DFT results

* vapor-phase SiH2 insertion into a bond of WOF4 producing WO(SiH2F)F3: CCSD(T)//ωB97X-D3(BJ) (remark: the same calculation in ωB97M-V missed its lab check on transition metals' reaction enthalpies) molar reaction enthalpy Δ_rH at T = 298 K -217.9 kJ mol⁻¹